Simulation summary

crystal  space group  functional  free f ion's effective moment at 300 K [μB]
Sm₃CaC  R3m, No. 160  the free ion's multiplets  1.6
SmLaSb  P4/nmm, No. 129  the free ion's multiplets  1.6
WTaU₂N₆  C2/m, No. 12  the free ion's multiplets  3.7
U3ZrN4S2  P-3m1  the free ion's multiplets  3.7
EuBO3  Pnma  the free ion's multiplets  3.1
LuYbRbF₆  I4mm, No. 107  the free ion's multiplets  0.00
Eu2BeZnSi2  Pmmn  the free ion's multiplets  7.9
Sm2Mg5Ni2Cd  C2/m  the free ion's multiplets  1.6
Yb₂CCl₂  P-3m1, No. 164  the free ion's multiplets  4.5
EuOCl  R-3m, No. 166  the free ion's multiplets  3.1
EuSiF₆  R-3m, No. 166  the free ion's multiplets  7.9
TiYEuO₅  P2₁/m, No. 11  the free ion's multiplets  3.1